Simulation summary

crystal & space group & system & method & remark & result & measured \\
\hline
Mo$_2$Cr$_3$Fe & R$\bar{3}$m & uniaxial strain ε = -1.5% along [11$\bar{2}$0] & DFT (PBEsol) & - & atomic volume 12.3 Å³ per atom & - \\
PtS2Cl2 & C2/m & +0.8% uniaxial strain along [010] & HSE06+D3 & - & atomic volume 21.2 Å³ per atom & - \\
Re$_3$SnS$_6$Se$_2$ & P3m1 & - & rVV10 & without LO-TO splitting & highest phonon wavenumber at q = 0 (without LO–TO splitting) 384 cm-1 & - \\
calcium orthostannate & Pbam & (001) biaxial strain, ε = +3% & HISS & - & calculated lowest direct band-gap energy E$_{dir}$ 5.490 eV; E$_{strained}$ − E$_{unstrained}$ 19.69 meV atom⁻¹; direction-averaged in-plane stress σ$_{ip}$ (positive for tension) 7.835 GPa & unstrained Ca2SnO4 (Pbam): band gap = 5.05 eV \\
ordered IrAsSe$_{0.75}$S$_{0.25}$ & R3 & - & hybrid DFT (HSE06) & - & atomic volume 17.1 Å³ per atom & - \\
Y2Rh2Sb & Immm & - & DFT (r2SCAN) & - & electrical resistivity at 300 K 33.3 μΩ·cm & - \\
IrIn$_6$ & P4/mmm & P = 1 GPa & DFT (r2SCAN) & - & calculated electronic band gap 0.00 eV & - \\
manganese aluminum boride MAB phase & - & - & DFT (r2SCAN) & - & net magnetization 0.19 Bohr magnetons per atom & - \\